Computed values

rutile TiO2 [P42/mnm], vanadium (V, which isn't a vacancy) on Ti's site, net spin 1 μB at charge 0 and 2 μB at charge -1 by HSE06 + one-dimensional multiphonon theory (remark: depends on the cell's size; the host also self-traps holes; other routes probably dominate; depends on where the coupling is taken; such values missed their lab check badly, and real capture can be far faster) -> σ_p(T = 300 K) for direct multiphonon capture of a hole at a defect of charge -1 4.9e-20 cm², σ_p(T = 150 K) for direct multiphonon capture of a hole at a defect of charge -1 2.9e-20 cm², σ_p(T = 450 K) for direct multiphonon capture of a hole at a defect of charge -1 1.1e-19 cm², C_p (300 K, direct multiphonon capture, defect charge q = -1 before capture) 3.5e-13 cm³/s, thermal activation energy of σ_p near 300 K, hole capture by the defect in charge state -1 0.04 eV
diamond cubic Si [Fd-3m], Bi on Si's site next to interstitial N, net spin 1 μB at charge +1 and 0 μB at charge 0 by DD-r²SCAN + one-dimensional multiphonon theory with HSE06 coupling (remark: from an extrapolated curve; such values missed their lab check badly, and real capture can be far faster) -> σ_p(T = 300 K) for direct multiphonon capture of a hole at a defect of charge 0 1.4e-14 cm²